Compound & Space group & Case & Functional & Remark & Result \\
\hline
O vacancy decorated with 2 F atoms near the amorphous Al₂O₃/amorphous InGaZnO₄ interface & - & 6.4 Å from interface 1 on the amorphous InGaZnO₄ side & hybrid DFT (HSE06) & one site in one model; not checked against measurements & binding energy (positive if bound) relative to 2 free F atoms (charge 0 before and after) 8.60 eV \\
AlN (aluminium nitride) & P6₃mc & ordered alloy with carbon at a site fraction x = 1/8 on the nitrogen sublattice, wurtzite structure, neutral Al8N7C cell of symmetry Cm, in tension along [0001], other stresses relaxed & DFT (r2SCAN) & the cell distorts with no load, and only one orientation of that was followed & volume change (at 1% tensile strain) 0.5 %; volume change (at 2.5% tensile strain) 1.3 %; volume change (at 3.1% tensile strain) 1.6 % \\
Ta_Mo defect 5.0 Å beneath the Si-terminated surface of tetragonal MoSi₂(112) & - & - & rev-vdW-DF2 & - & height of Ta above the clean surface's top atoms -5.03 Å; displacement of Ta from the lattice site 0.01 Å; distance from Ta to the nearest Si 2.59 Å; Bader charge of Ta 0.72 e; largest displacement of a host atom 0.04 Å \\
ε-hafnium(II) hydride & - & r2SCAN-relaxed structure & r²SCAN with spin–orbit coupling + Boltzmann transport with a constant mean free path & not checked against measurements & transverse orbital magnetoresistance Δρ/ρ (averaged over three axes, with field times mean free path at 100 T nm) 1.4 %; transverse orbital magnetoresistance Δρ/ρ (averaged over three axes, with field times mean free path at 1000 T nm) 79 %; longitudinal orbital magnetoresistance Δρ/ρ (averaged over three axes, with field times mean free path at 100 T nm) 0.59 %; longitudinal orbital magnetoresistance Δρ/ρ (averaged over three axes, with field times mean free path at 1000 T nm) 22 % \\
gaseous CoI(CO)2 & - & name: dicarbonyliodocobalt & ωB97X-D3(BJ) & - & zero-point energy 0.429 eV; lowest harmonic wavenumber 34 cm-1; highest harmonic wavenumber 2231 cm-1 \\
InP (indium monophosphide) & - & B at an interstitial site & G₀W₀@r²SCAN + r²SCAN+rVV10 relaxation energies & a lower state may be missing; not converged with the cell's size; not checked against measurements & transition level above valence band (+1/0) 1.40 eV \\
amorphous InGaZnO_x (In/Ga/Zn molar ratio 3/1/1) & - & O atom (bonded to 2 In and 1 Ga; 2.73 Å from the defect) at an O vacancy (charge 0; the missing O was bonded to 3 In and 1 Ga; nearest metals In at 2.1 Å, In at 2.1 Å, Ga at 2.2 Å, In at 2.4 Å and In at 2.6 Å) & DFT (r2SCAN) & such values missed their lab check; a learned potential made the glass; it may ionize in a larger cell; the sign means little, as η is near 1 & quadrupole coupling C_Q of ¹⁷O -4.02 MHz; field-gradient asymmetry η 0.97 \\
bare (110) face of molybdenum & - & inhibitor layer of 1-hexyne (bound by BuCCH → C6H9* + ½ H2), 1.54 nm² supercell, coverage of 0.7 molecules/nm² & r²SCAN+rVV10 & - & mean length of the C-Mo bonds to the surface 2.19 Å; mean Bader charge of a molecule's largest adsorbed fragment -1.40 e; change in the cell's dipole moment from the uninhibited surface (positive if its positive end points outward) 0.41 e Å \\
amorphous InGaZnO4 with 6.9 OH per nm² & - & reaction O-In(NMe2)2* + H2O → O-In(NMe2)(OH)* + HNMe2 (co-reactant's ligand exchange; following O-H* + In(NMe2)3 → O-In(NMe2)2* + HNMe2; the grafted In is bonded to one O and one OH of the surface), 1.16 nm² cell & r²SCAN+rVV10 & one patch of a glass that a learned potential made & zero-point correction to the activation barrier (from the adsorbed state) -0.12 eV; zero-point correction to the transition-state energy (relative to the separated reactants) -0.03 eV; zero-point correction to the adsorption energy before reaction 0.09 eV; zero-point correction to the reaction energy (from the separated reactants to the separated products) 0.07 eV \\
a free-standing (011) film of 12 cation layers cut from monoclinic (P21/c) ZrO2 & - & bare & r²SCAN+rVV10 & not checked against measurements & effective coordination number in cation layer 1 (counted from the surface, mean of both faces) 5.2; effective coordination number in cation layer 2 (counted from the surface, mean of both faces) 6.4; effective coordination number in cation layer 3 (counted from the surface, mean of both faces) 6.8; effective coordination number in cation layer 4 (counted from the surface, mean of both faces) 6.7; effective coordination number in cation layer 5 (counted from the surface, mean of both faces) 6.8; effective coordination number in cation layer 6 (counted from the surface, mean of both faces) 6.7 \\
addition channel of the gas-phase MoO₂Br₂ + H₂ reaction leading to MoH(O)(OH)Br₂ & - & - & ωB97X-D3(BJ) & - & activation entropy at 298 K and 1 bar (from separated reactants, singlet path) -110.7 J/(mol K); zero-point contribution to the activation enthalpy (from separated reactants, singlet path) 10.6 kJ/mol \\
Ge (germanium) & - & O at an interstitial site paired with a substitutional N atom, most favourable atomic arrangement for each defect charge & DD-r²SCAN & - & relaxation volume (charge +1, Fermi level at the valence band top) -11.8 Å³; relaxation volume (charge +1, Fermi level at the conduction band bottom) -4.0 Å³; slope of the formation energy with tensile biaxial strain in the (001) plane (charge +1, Fermi level at the valence band top, minimum over orientations) 57 meV/%; slope of the formation energy with tensile biaxial strain in the (001) plane (charge +1, Fermi level at the valence band top, maximum over orientations) 77 meV/%; slope of the formation energy with tensile strain under uniaxial stress along [110] (charge +1, Fermi level at the valence band top, minimum over orientations) -4 meV/%; slope of the formation energy with tensile strain under uniaxial stress along [110] (charge +1, Fermi level at the valence band top, maximum over orientations) 73 meV/% \\
aqueous [Sn(C6H4O2)(H2O)2] & - & distorted seesaw, singlet, ligand bound by 2 phenolic O; ligand, in any protonation state: catecholate & ωB97M-V/SMD//B3LYP-D4 with no outer waters & - & Wiberg bond order from Sn to the ligand's phenolic O 0.55; Wiberg bond order from Sn to water 0.19 \\
polar Pca2₁ phase of HfO₂ with 3.12 cat.% Al and 3.12 cat.% Nb & - & mechanically free, single Hf₃₀AlNbO₆₄ SQS, monodomain, long axis as 1, polarization as 3, sign of P taken from the fluorite reference & DFT (PBEsol) & not checked against measurements & elastic constant C44 87 GPa; elastic constant C55 87 GPa; elastic constant C66 125 GPa \\
o-hafnium(IV) oxide & Pca2₁ & Er substitutional on Hf, μi = μi(pure element) for every species & hybrid DFT (HSE06) & a hybrid suits this metal reservoir poorly; the guest's 4f shell is frozen; not checked against measurements & formation energy with Fermi level in mid gap 0.72 eV; most stable charge with Fermi level in mid gap -1 e; formation energy with Fermi level at valence band top (charge +1) 2.27 eV; formation energy with Fermi level at valence band top (charge -1) 3.76 eV \\
gas-phase dissociative ionization e⁻ + Nb(O)Me → NbO + CH3⁺ + 2 e⁻ & - & - & PBE0-D3(BJ)//ωB97X-D3(BJ) & not checked against measurements & thermochemical threshold energy at 0 K 12.49 eV \\
amorphous InGaZnO_x (In/Ga/Zn molar ratio 2/1/3) & - & Ga atom (bonded to 4 O at 1.82 to 1.90 Å), quenched, defect-free, sample ID 2 & HSE06 on r²SCAN geometries & such values missed their lab check; a learned potential made the glass & quadrupole coupling C_Q of ⁷¹Ga 19.5 MHz \\
N at the coincidence interface of Rh(111) with Ti-terminated TiN(111) & - & one solute atom per 1.00 nm², matched at 16:13 surface cells, rotated by 13.9°, TiN strained by -0.4% and -0.4% & DFT (PBEsol) & the same calculation in r2SCAN missed its lab check; an idealized interface, with no sites tried inside the TiN; the conductor would break within itself first & Rice-Wang change in the work of separation per solute atom (negative if embrittling) (solute on the Rh fracture surface) -0.20 eV \\
one Li atom on suspended single-layer 1H-WSe₂ with one O substituting for Se on the upper side & - & adatom arriving from the upper side, at its relaxed position & r²SCAN+rVV10 & this method missed its lab check & height above the sheet's mid-plane 2.68 Å \\
amorphous SiO₂ surface with 4.1 OH groups per nm² & - & band of the Si-O stretch of OH bonded to Mo and Si (mixed with the motion of the slab's own bonds; one mode per cell) at the reacting site before the step O-H* + O-MoCl4* → (O)2MoCl3* + HCl (earlier: MoCl5 binds at O-H and loses Cl as HCl), slab model with a cell area of 1.5 nm² & r²SCAN+rVV10 & one small patch, and a learned potential made the glass; less sure, as it couples to atoms that were held & share of the named motion in the band 46 % \\
ZrRu3C & Pm-3m & r2SCAN structure & r²SCAN with spin–orbit coupling & - & ballistic conductance per area (across the (001) plane) 0.478 ×10¹⁵ S/m²; ballistic conductance per area (across the (110) plane) 0.440 ×10¹⁵ S/m²; ballistic conductance per area (across the (111) plane) 0.450 ×10¹⁵ S/m² \\
breakup of surface-bound SiHBr₃ into surface-bound SiBr₃ and H fragments on (021)-oriented, Si-terminated C49 TiSi₂ (crystal axes chosen so that a < c < b) & - & - & harmonic transition-state theory on optB88-vdW//rev-vdW-DF2 & the same calculation in rev-vdW-DF2 missed its lab check on barriers & log10 of the forward rate constant in s⁻¹ (200 °C) 10.9; log10 of the forward rate constant in s⁻¹ (300 °C) 11.2; log10 of the forward rate constant in s⁻¹ (400 °C) 11.4; log10 of the backward rate constant in s⁻¹ (300 °C, per site at unit coverages) 3.4; log10 of the reaction probability per collision from the gas (300 °C) -1.3 \\
amorphous Ga-Zn oxide (Ga:Zn = 1:1) & - & O atom (bonded to 2 Ga and 1 Zn; 3.44 Å from the defect) at interstitial H (charge +1; as a hydroxyl; nearest metals Ga at 2.4 Å, Ga at 2.4 Å, Ga at 2.9 Å, Ga at 3.1 Å and Ga at 3.7 Å) & HSE06 on r²SCAN geometries & such values missed their lab check; a learned potential made the glass & quadrupole coupling C_Q of ¹⁷O 5.51 MHz \\
the first transition state in the aqueous cleavage of the Ge-O bond of Ge(OH)2F-OGe(OH)3 (a cluster model of GeO2) by HF with H3O⁺ & - & 3 further explicit waters, etchant at 1 mol/L, its parts already together, associative path; at this point: Ge-F forms & B3LYP-D4/C-PCM & - & Ge-O distance (bond to the leaving group) 1.751 Å; magnitude of the imaginary frequency 78 cm-1; Ge-F distance (forming bond) 2.677 Å; angle between the forming bond and the bond to the leaving group 83 degrees \\